Calculations on the band of the Si-O stretch of OH bonded to Si (mixed with the bend of OH bonded to Si; motion of the slab's own bonds; the lower in wavenumber of 2 such; one mode per cell) at the reacting site before the step Zr-O-H* + HfCl4 → Zr-O-HfCl3* + HCl (earlier: ZrCl4 binds at O-H and loses Cl as HCl, then H2O replaces the grafted group's Cl with OH, releasing HCl (three times)) on Q³ α-cristobalite SiO<sub>2</sub>(101) surface (4.9 SiOH nm⁻²) (1.6 nm² cell) with r²SCAN+rVV10 yield a mean bond distance of the stretching bonds of 1.627 Å, an axial component of the bond's Cartesian interatomic force constant of 26.9 eV/Å² and a contribution of the assigned motion to the band of 48 %.